{"compound": "a-InGaZnO₄ (cooling rate 3 K/ps)", "system": "O atom (bonded to 2 In, 1 Ga and 1 Zn; 3.01 Å from the defect) at an O vacancy holding two H (charge 0; as two H on metals; the missing O was bonded to 2 In and 1 Ga; nearest metals Ga at 1.9 Å, In at 2.0 Å, In at 2.5 Å, Zn at 3.1 Å and Ga at 3.4 Å)", "method": "r2SCAN meta-GGA", "remark": "not checked against measurements; a learned potential made the glass; with the core hole its sign may differ", "initial-state contribution to the O 1s binding energy shift from the average over O atoms in the defect-free film [eV]": 0.37, "initial-state contribution to the O 1s binding energy shift, referenced to the same atom with no defect present [eV]": -0.19}
{"compound": "amorphous indium gallium zinc oxide with an atomic ratio of In:Ga:Zn = 1:1:2", "system": "O atom (bonded to 2 Ga and 1 Zn; 3.04 Å from the defect) at an O vacancy (charge +2; the missing O was bonded to 1 In, 1 Ga and 2 Zn; nearest metals Zn at 2.4 Å, In at 2.4 Å, Zn at 2.6 Å, Ga at 2.8 Å and Ga at 3.6 Å)", "method": "r2SCAN meta-GGA", "remark": "not checked against measurements; a learned potential made the glass; includes a lasting rearrangement of the glass; without the cell's charged background, about 0.2 eV higher per unit of positive charge; with the core hole its sign may differ", "initial-state contribution to the O 1s binding energy shift from the average over O atoms in the defect-free film [eV]": -0.16, "initial-state contribution to the O 1s binding energy shift, referenced to the same atom with no defect present [eV]": 0.32}
{"compound": "amorphous indium gallium zinc oxide with an atomic ratio of In:Ga:Zn = 4:2:3", "system": "O atom (bonded to 2 In and 1 Ga; 3.29 Å from the defect) at interstitial H (charge -1; as a hydroxyl; nearest metals Zn at 2.4 Å, Zn at 2.4 Å, Ga at 2.5 Å, Zn at 2.6 Å and Ga at 2.8 Å)", "method": "r2SCAN meta-GGA", "remark": "not checked against measurements; a learned potential made the glass; it may ionize in a larger cell; metals trap two of the electrons, and in HSE06 such forms are almost never as stable as charge +1; without the cell's charged background, about 0.2 eV higher per unit of positive charge; with the core hole its sign may differ", "initial-state contribution to the O 1s binding energy shift from the average over O atoms in the defect-free film [eV]": 0.24, "initial-state contribution to the O 1s binding energy shift, referenced to the same atom with no defect present [eV]": 0.12}
{"compound": "Ga₂O₃ in the amorphous phase", "system": "O atom (of a hydroxyl; neighbours Ga at 1.90 Å (which has 4 O), Ga at 2.15 Å (5 O); H at 0.970 Å; 0.97 Å from the defect) at interstitial H (charge +1; as a hydroxyl; nearest metals Ga at 2.4 Å, Ga at 2.6 Å, Ga at 2.6 Å, Ga at 3.1 Å and Ga at 3.4 Å)", "method": "r2SCAN meta-GGA", "remark": "not checked against measurements; a learned potential made the glass; includes a lasting rearrangement of the glass; without the cell's charged background, about 0.2 eV higher per unit of positive charge; with the core hole its sign may differ", "initial-state contribution to the O 1s binding energy shift from the average over O atoms in the defect-free film [eV]": 1.19, "initial-state contribution to the O 1s binding energy shift, referenced to the same atom with no defect present [eV]": 1.48}
{"compound": "amorphous indium gallium zinc oxide with an atomic ratio of In:Ga:Zn = 10:1:1", "system": "O atom (bonded to 4 In; 3.11 Å from the defect) at an O vacancy (charge 0; the missing O was bonded to 4 In; nearest metals In at 1.7 Å, In at 2.3 Å, In at 2.6 Å, In at 2.7 Å and Ga at 3.4 Å)", "method": "r2SCAN meta-GGA", "remark": "not checked against measurements; a learned potential made the glass; it may ionize in a larger cell; with the core hole its sign may differ", "initial-state contribution to the O 1s binding energy shift from the average over O atoms in the defect-free film [eV]": 0.18, "initial-state contribution to the O 1s binding energy shift, referenced to the same atom with no defect present [eV]": -0.03}
{"compound": "amorphous indium gallium zinc oxide with an atomic ratio of In:Ga:Zn = 3:2:1", "system": "O atom (bonded to 2 In, 1 Ga and 1 Zn; 2.51 Å from the defect) at interstitial H (charge +1; as a hydroxyl; nearest metals In at 2.6 Å, Ga at 2.6 Å, In at 2.8 Å, In at 3.1 Å and In at 3.1 Å)", "method": "r2SCAN meta-GGA", "remark": "not checked against measurements; a learned potential made the glass; includes a lasting rearrangement of the glass; without the cell's charged background, about 0.2 eV higher per unit of positive charge; with the core hole its sign may differ", "initial-state contribution to the O 1s binding energy shift from the average over O atoms in the defect-free film [eV]": -0.53, "initial-state contribution to the O 1s binding energy shift, referenced to the same atom with no defect present [eV]": -0.14}
{"compound": "amorphous indium gallium zinc oxide with an atomic ratio of In:Ga:Zn = 2:1:1", "system": "O atom (bonded to 2 In and 2 Zn; 2.78 Å from the defect) at an O vacancy (charge +2; the missing O was bonded to 3 In; nearest metals In at 2.2 Å, In at 2.5 Å, Ga at 2.7 Å, Zn at 2.7 Å and Zn at 2.8 Å)", "method": "r2SCAN meta-GGA", "remark": "not checked against measurements; a learned potential made the glass; includes a lasting rearrangement of the glass; without the cell's charged background, about 0.2 eV higher per unit of positive charge; with the core hole its sign may differ", "initial-state contribution to the O 1s binding energy shift from the average over O atoms in the defect-free film [eV]": 0.82, "initial-state contribution to the O 1s binding energy shift, referenced to the same atom with no defect present [eV]": 0.60}
{"compound": "In-Zn-O in the amorphous phase (In:Zn at. ratio 2:1)", "system": "O atom (bonded to 3 In; 3.20 Å from the defect) at interstitial H (charge -1; as a hydroxyl; nearest metals Zn at 2.5 Å, Zn at 2.6 Å, In at 2.6 Å, In at 2.6 Å and In at 2.8 Å)", "method": "r2SCAN meta-GGA", "remark": "not checked against measurements; a learned potential made the glass; it may ionize in a larger cell; metals trap two of the electrons, and in HSE06 such forms are almost never as stable as charge +1; includes a lasting rearrangement of the glass; without the cell's charged background, about 0.2 eV higher per unit of positive charge; with the core hole its sign may differ", "initial-state contribution to the O 1s binding energy shift from the average over O atoms in the defect-free film [eV]": -0.34, "initial-state contribution to the O 1s binding energy shift, referenced to the same atom with no defect present [eV]": -0.03}
{"compound": "amorphous indium gallium zinc oxide with an atomic ratio of In:Ga:Zn = 1:3:2", "system": "O atom (bonded to 2 Ga and 1 Zn; 2.21 Å from the defect) at interstitial H (charge -1; as a hydroxyl; nearest metals Ga at 2.4 Å, Zn at 2.6 Å, In at 3.0 Å, Ga at 3.1 Å and Zn at 3.3 Å)", "method": "r2SCAN meta-GGA", "remark": "not checked against measurements; a learned potential made the glass; metals trap two of the electrons, and in HSE06 such forms are almost never as stable as charge +1; includes a lasting rearrangement of the glass; without the cell's charged background, about 0.2 eV higher per unit of positive charge; with the core hole its sign may differ", "initial-state contribution to the O 1s binding energy shift from the average over O atoms in the defect-free film [eV]": 0.54, "initial-state contribution to the O 1s binding energy shift, referenced to the same atom with no defect present [eV]": 0.33}
{"compound": "amorphous indium gallium zinc oxide with an atomic ratio of In:Ga:Zn = 2:1:2", "system": "O atom (bonded to 2 In and 1 Zn; to 2 In and 2 Zn without the defect; 2.82 Å from the defect) at an O vacancy holding one H (charge -1; as H on metal; the missing O was bonded to 2 Ga and 1 Zn; nearest metals Zn at 1.7 Å, Ga at 1.8 Å, Ga at 2.6 Å, Zn at 2.9 Å and In at 3.2 Å)", "method": "r2SCAN meta-GGA", "remark": "not checked against measurements; a learned potential made the glass; it may ionize in a larger cell; metals trap two of the electrons, and in HSE06 such forms are almost never as stable as charge +1; includes a lasting rearrangement of the glass; without the cell's charged background, about 0.2 eV higher per unit of positive charge; with the core hole its sign may differ", "initial-state contribution to the O 1s binding energy shift from the average over O atoms in the defect-free film [eV]": 0.12, "initial-state contribution to the O 1s binding energy shift, referenced to the same atom with no defect present [eV]": -0.23}